Calculated properties

optB88-vdW//r2SCAN+rVV10 run on clean Mo(110), reaction OctPO3H2 → C8H18O3P* + H* (by C-H scission; OctPO3H2 = octylphosphonic acid), 1.54 nm² cell (remark: not checked against measurements) finished: reaction energy (from the separated reactants to the adsorbed products) = -2.57 eV
r2SCAN+rVV10//rev-vdW-DF2 run on reaction Ti(N(CH3)2)2(Cp)* → Ti(N(CH3)2)(Cp)* + N(CH3)2* on Si-terminated C54-TiSi2(111) (remark: this method puts whole depositions too far uphill) finished: reaction energy (each species adsorbed separately) = -0.66 eV
rev-vdW-DF2//r2SCAN+rVV10 run on aminated monoclinic HfO2 (001), bearing 3.8 bridging NH2 per nm² and 3.8 bridging OH per nm², etch step HCl(g) → Cl (on 1 Hf) + H (on 1 O) (HCl splitting its H-Cl bond, starting over Hf and O), 1.06 nm² cell (remark: not checked against measurements; the surface is metastable, as it has a lower form) finished: reaction energy (from the separated reactants to the product) = -1.20 eV
rev-vdW-DF2 run on *SiH3OC(CF3)(CHC(CF3)(O)) dissociation to *hfac + *SiH3 on Rh(211), hfac: hexafluoroacetylacetonate (remark: not checked against measurements; a bond is so stretched that an adsorbate may be little more than its pieces) finished: reaction energy (each species adsorbed separately) = -1.61 eV
r2SCAN on r2SCAN+rVV10 geometries run on InGaZnO4 (amorphous), reaction Ga-O + HF → Ga-F + H-O of one molecule with one Ga-O bond, at one 1.92 Å bond picked as typical, with the attacked Ga bonded to 5 O, and the leaving O to 1 Ga, 2 Zn and 1 In at angles of 102°, 105° and 109° to the bond (remark: the same calculation in r2SCAN+rVV10 missed its lab check on reaction energies; a learned potential made the glass; other bonds change too; the search is unsure in glasses with a metal; the molecule falls apart with no barrier; the attacked bond doesn't fully break; includes a lasting rearrangement of the glass) finished: reaction energy (from the free gas and the empty glass, negative if favourable) = -0.59 eV
r2SCAN+rVV10//rev-vdW-DF2 run on reaction Al(CH3CH(CH2)CH3)2(CH2CHCH2)* → Al(CH3CH(CH2)CH3)(CH2CHCH2)* + CH3CH(CH2)CH3* on Al/Ni-terminated NiAl(110) (remark: this method puts whole depositions too far uphill) finished: reaction energy (each species adsorbed separately) = 0.02 eV
r2SCAN+rVV10 run on otherwise Cl-covered Ge(001)-2×1, reaction BH3(g) → BH2* + H* (dissociative adsorption) at the two atoms of one dimer (bare Ge and bare Ge), 2.56 nm² cell (remark: not checked against measurements; other bonds change too) finished: reaction energy (from the separated reactants to the product) = -1.71 eV
r2SCAN on r2SCAN+rVV10 geometries run on Hf2Si2O5N2 (amorphous), reaction Hf-N + HF → Hf-F + H-N of one molecule with one Hf-N bond, at one 2.33 Å bond picked for a low transition state, with the attacked Hf bonded to 3 N and 2 O, and the leaving N to 2 Si and 2 Hf at angles of 85°, 87° and 141° to the bond (remark: the same calculation in r2SCAN+rVV10 missed its lab check on reaction energies; a learned potential made the glass; other bonds change too; the search is unsure in glasses with a metal; the molecule falls apart with no barrier; the attacked bond doesn't fully break) finished: reaction energy (from the free gas and the empty glass, negative if favourable) = -1.40 eV
rev-vdW-DF2 run on ZnCl(a) → Zn(a) + Cl(a) dissociation step on the W(110) facet (remark: this method puts whole depositions too far uphill) finished: reaction energy (each species adsorbed separately) = -0.53 eV
RPBE//rev-vdW-DF2 run on the reaction Al(C2H5)2I* → Al(C2H5)I* + C2H5* on Al-terminated Al3Ta(110) (remark: this method puts whole depositions too far uphill) finished: reaction energy (each species adsorbed separately) = 0.00 eV
rev-vdW-DF2 run on the reaction cyclo[C(CH3)CH2CH2CHCH]* → MeCpH* + H* on Ir(111), MeCpH: 1-methylcyclopentadiene (remark: not checked against measurements) finished: reaction energy (each species adsorbed separately) = -0.55 eV
ωB97M-V//r2SCAN+rVV10 run on methylated amorphous SiO2 (a model of SiOCH), with 2.8 Si-CH3 and 1.4 OH per nm², reaction O-H* + AlMe3 → O-AlMe2* + CH4 (AlMe3 = trimethylaluminium), 1.45 nm² cell (remark: not checked against measurements; one patch of a glass that a learned potential made; the slab may have a lower form) finished: reaction energy (from the separated reactants to the adsorbed products) = -2.30 eV, reaction energy (from the separated reactants to the separated products) = -2.12 eV, desorption energy of the gaseous product = 0.18 eV
r2SCAN+rVV10 run on (0001) surface of β-Si3N4 with 6.0 OH and 6.0 NH groups per square nanometre, reaction O-H* + hexyne → O-(hexyne·H)* (hexyne = 3-hexyne), 1.50 nm² cell (remark: not checked against measurements; the slab has a lower form) finished: reaction energy (from the separated reactants to the adsorbed products, with the surface annealed) = -1.48 eV
optB88-vdW//r2SCAN+rVV10 run on clean Ru(0001), reaction [C2H5O]* + HfI4 → I* + [C2H5O]HfI3 at a full inhibitor layer of ethanol (bound by EtOH → C2H5O* + ½ H2; 5.7 per nm²), 1.57 nm² cell (remark: not checked against measurements) finished: reaction energy (from the separated reactants to the adsorbed products) = -1.71 eV
r2SCAN+rVV10//rev-vdW-DF2 run on SiF2* → SiF* + F* on the Si-terminated NiSi2(111) surface (remark: not checked against measurements) finished: reaction energy (each species adsorbed separately) = -0.04 eV
r2SCAN+rVV10 run on organosilicate glass (SiCOH) with two methyl groups to three Si (modelled as Si27C18O45H54), reaction Si-CH3 + NH3 → Si-NH2 + CH4 of one molecule with one Si-CH3 bond, at one 1.83 Å bond picked for a low transition state, with the attacked Si bonded to 3 O and 1 C, and the leaving C to 3 H and 1 Si at angles of 110°, 110° and 112° to the bond (remark: this method missed its lab check on reaction energies; the glass is a bond-switching model) finished: reaction energy (from the free gas and the empty glass, with the by-product removed to the gas, negative if favourable) = -0.74 eV